AM05 predicts that Sn3SeTe2 [Immm] has an atomic volume of 30.4 Å^3/atom.
AM05 predicts that Ni7PtCuRu3 [Pmmm] (in the Fe3CuPtNi7 lattice) has a density of electronic states g(E) within roughly 0.4 eV on either side of the Fermi level of 1.600 states/eV per atom.